| formula | case | method | remark | result |
|---|---|---|---|---|
| a free-standing (001) film of 6 cation layers cut from polar orthorhombic (Pca21) Hf0.5Zr0.5O2 | polar axis c, Hf and Zr in alternate planes, with 1 × (Cl⁻ added on the positive face and H⁺ added on the negative face) per 26 Å² cell | LDA on r2SCAN+rVV10 geometries | not checked against measurements; sensitive to the arrangement of H | vacuum level at the polarization's positive face minus that at its negative face 0.38 eV |
| freestanding ZrO$_2$ membrane with (111) faces and 5 cation layers, derived from the polar oIII polymorph (Pca2_1) | polarization along c, NH$_3$ adsorbed on both sides, 3 per side per 46 Å² surface cell | r2SCAN+rVV10 | not checked against measurements; sensitive to the arrangement of H | vacuum level at the polarization's positive face minus that at its negative face -1.31 eV; change in ionisation energy from the bare film (from the bulk band edge, mean of both faces) -2.81 eV |
| freestanding HfO$_2$ membrane with (011) faces and 8 cation layers, derived from the polar oIII polymorph (Pca2_1) | polar c axis, 37 Å² surface cell with 1 H$_2$O adsorbed per face and 1 H⁺ moved from the P+ face to the P− face | PBEsol on r2SCAN+rVV10 geometries | not checked against measurements; sensitive to the arrangement of H | vacuum level at the polarization's positive face minus that at its negative face 0.26 eV |